We ran transition-state theory on PBE0-D3(BJ) on the gas-phase reaction SiI4 + H2S → SiI3(SH) + HI (remark: not checked against measurements; the barrier from the reactants' complex may be much higher) and found that its log10 of the pseudo-first-order rate coefficient (s⁻¹) at 200 °C under 100 Pa of the co-reactant is -9.7, its log10 of the pseudo-first-order rate coefficient (s⁻¹) at 300 °C under 100 Pa of the co-reactant is -7.4 and its log10 of the pseudo-first-order rate coefficient (s⁻¹) at 400 °C under 100 Pa of the co-reactant is -5.8.
When the gas-phase reaction NbCl5 + H2 → NbHCl4 + HCl is calculated with transition-state theory on ωB97M-V//PBE0-D3(BJ) (remark: not checked against measurements), the log10 of the pseudo-first-order rate coefficient (s⁻¹) at 200 °C under 100 Pa of the co-reactant is -7.9, the log10 of the pseudo-first-order rate coefficient (s⁻¹) at 300 °C under 100 Pa of the co-reactant is -5.8 and the log10 of the pseudo-first-order rate coefficient (s⁻¹) at 400 °C under 100 Pa of the co-reactant is -4.3.
We ran transition-state theory on ωB97M(2)//PBE0-D3(BJ) on the gas-phase reaction SiH3(NEt2) + NH3 → SiH2(NH2)(NEt2) + H2 (remark: not checked against measurements; the barrier from the reactants' complex may be much higher) and found that its log10 of the pseudo-first-order rate coefficient (s⁻¹) at 200 °C under 100 Pa of the co-reactant is -15.0, its log10 of the pseudo-first-order rate coefficient (s⁻¹) at 300 °C under 100 Pa of the co-reactant is -12.1 and its log10 of the pseudo-first-order rate coefficient (s⁻¹) at 400 °C under 100 Pa of the co-reactant is -10.0.
We ran transition-state theory on PBE0-D3(BJ) on the gas-phase reaction In(OtBu)3 + NH3 → In(NH2)(OtBu)2 + tBuOH (remark: not checked against measurements; the saddle lies below the separated products; the reactants first form a complex; the barrier from the reactants' complex may be much higher) and found that its log10 of the pseudo-first-order rate coefficient (s⁻¹) at 300 °C under 100 Pa of the co-reactant is 6.2 and its log10 of the pseudo-first-order rate coefficient (s⁻¹) at 400 °C under 100 Pa of the co-reactant is 5.7.
We ran transition-state theory on CCSD(T)//PBE0-D3(BJ) on the gas-phase reaction AlMeCl2 + HF → AlMeFCl + HCl (remark: not checked against measurements; the saddle lies below the separated products; the reactants first form a complex; the barrier from the reactants' complex may be much higher) and found that its log10 of the pseudo-first-order rate coefficient (s⁻¹) at 200 °C under 100 Pa of the co-reactant is 6.5, its log10 of the pseudo-first-order rate coefficient (s⁻¹) at 300 °C under 100 Pa of the co-reactant is 5.9 and its log10 of the pseudo-first-order rate coefficient (s⁻¹) at 400 °C under 100 Pa of the co-reactant is 5.5.
We ran transition-state theory on ωB97M-V//PBE0-D3(BJ) on the gas-phase reaction Ru(EtCp)Me(CO)2 + H2 → Ru(EtCp)H(CO)2 + CH4 (remark: not checked against measurements; oxidative addition wasn't searched) and found that its log10 of the pseudo-first-order rate coefficient (s⁻¹) at 200 °C under 100 Pa of the co-reactant is -18.3, its log10 of the pseudo-first-order rate coefficient (s⁻¹) at 300 °C under 100 Pa of the co-reactant is -14.4 and its log10 of the pseudo-first-order rate coefficient (s⁻¹) at 400 °C under 100 Pa of the co-reactant is -11.6.
When the gas-phase reaction B(OMe)3 + H2O → B(OH)(OMe)2 + MeOH is calculated with transition-state theory on PBE0-D3(BJ) (remark: not checked against measurements; the barrier from the reactants' complex may be much higher), the log10 of the pseudo-first-order rate coefficient (s⁻¹) at 200 °C under 100 Pa of the co-reactant is -7.0, the log10 of the pseudo-first-order rate coefficient (s⁻¹) at 300 °C under 100 Pa of the co-reactant is -5.3 and the log10 of the pseudo-first-order rate coefficient (s⁻¹) at 400 °C under 100 Pa of the co-reactant is -4.1.
When the gas-phase reaction ZrCp2Me2 + H2O → ZrCp2Me(OH) + CH4 is calculated with transition-state theory on PBE0-D3(BJ) (remark: not checked against measurements; the barrier from the reactants' complex may be much higher), the log10 of the pseudo-first-order rate coefficient (s⁻¹) at 200 °C under 100 Pa of the co-reactant is -0.8, the log10 of the pseudo-first-order rate coefficient (s⁻¹) at 300 °C under 100 Pa of the co-reactant is -0.4 and the log10 of the pseudo-first-order rate coefficient (s⁻¹) at 400 °C under 100 Pa of the co-reactant is -0.1.